DFT results

Crystal, Space group, Case, Functional, Remark, Principal ¹⁷O hyperfine value (smallest in size) [MHz], Principal ¹⁷O hyperfine value (middle in size) [MHz], Principal ¹⁷O hyperfine value (largest in size) [MHz], Core-polarization part of the isotropic ¹⁷O hyperfine coupling [MHz]
ferroelectric orthorhombic hafnia, -, "F-for-O substitution next to a La-for-Hf substitution, charge -1, spin 1/2, on the O site with 3 Hf at a mean 2.10 Å, about C1 symmetry, nucleus: O with 4 Hf at 2.12 to 2.22 Å, 2.12 Å from the atom with the most spin", HSE06, this charge is never the stable one; the electron may be partly the host's own, -2.91, -3.73, -25.5, 4.70
sapphire (aluminum oxide), -, "F-for-O substitution next to a Ga-for-Al substitution, charge 0, spin 1/2, about C1 symmetry, nucleus: O with 3 Al at 1.82 to 1.94 Å and 1 Ga at 1.93 Å, 1.93 Å from the atom with the most spin", HSE06, this charge is never the stable one, -92.5, -92.5, -132, 9.27
rock-salt magnesia, -, "Ti-for-Mg substitution next to a Mg vacancy, charge +2, spin 1, about C2v symmetry, nucleus: O with 6 Mg at 2.08 to 2.14 Å, 2.95 Å from the atom with the most spin, mean of 4 alike", HSE06, "HSE06, which gave the structure, may spread the hole too far", 1.51, 1.54, -6.16, 2.05
monoclinic zirconium dioxide, P21/c, "Os-for-Zr substitution, charge +3, spin 1/2, about C1 symmetry, nucleus: O with 1 Os at 1.84 Å and 2 Zr at 2.33 to 2.34 Å, 1.84 Å from the atom with the most spin", HSE06, -, 9.84, 11.4, -45.5, 13.8